MgPd6Sb2 (space group P-62m) was studied in r2SCAN, where its quadrupole coupling size (Sb) equals 232 MHz and its highest NQR line (Sb) equals 69.6 MHz.

GaFeNb4 (space group P4/mcc) was studied in r2SCAN, where its net magnetic moment equals 0.00 μB per atom.

Within HSE06, PtCeGe (space group Pmmn) is found to have a theoretical band gap of 0.00 eV.

Within r2SCAN, Cu4Co2La3 (space group C2/m) is found to have a largest spin moment within a sphere of 1.49 μB.

(H3O)PF6 (space group P-1) was studied in r²SCAN with spin–orbit coupling, where its r2SCAN gap with the coupling equals 8.24 eV.

Within r2SCAN, beta-Sn (space group I41/amd) is found to have an interband ε2 (0.5 eV) of 22, an interband ε2 (0.75 eV) of 23, an interband ε2 (1 eV) of 41, an interband ε2 (1.25 eV) of 77, an interband ε2 (1.5 eV) of 46 and an interband ε2 (2 eV) of 26.

Ni2BaGe2 (space group Pnma) was studied in r2SCAN, where its shear modulus equals 35.3 GPa, its Young's modulus equals 89.8 GPa, its Poisson ratio equals 0.27, its density equals 6.48 g/cm³, its hydrostatic bulk modulus equals 61.6 GPa and its universal anisotropy index equals 0.78.

Within HSE06, ThPo2 (space group P-3m1) is found to have a theoretical least direct gap of 1.86 eV, a theoretical band gap with spin-orbit coupling of 0.83 eV and a theoretical least direct gap with spin-orbit coupling of 1.14 eV.

Within r2SCAN, Au6Zr2Hf (space group C2/m) is found to have a volume of 18.9 Å³ per atom.

Within r²SCAN+rVV10, AlY2Sb (space group Amm2) is found to have a resistivity times mean free path along worst axis of 56.2 ×10⁻¹⁶ Ω m².

Within r²SCAN+U, OsCuLi4O6 (space group C2) is found to have a volume of 9.0 Å³ per atom.

EuFe2As2 (space group I4/mmm) was studied in r2SCAN, where its mean Bader basin volume (Eu) equals 20.3 Å³, its mean Bader basin volume (Fe) equals 12.9 Å³ and its mean Bader basin volume (As) equals 24.6 Å³.